Computed values

Crystal, Symmetry, Method, Harmonic average of the effective mass of holes over crystal directions [m_0]
ordered Hf0.75Zr0.25Cl2, R3m, r2SCAN+rVV10, 0.587
Cs2TlCl5, I4mm, AM05, 2.508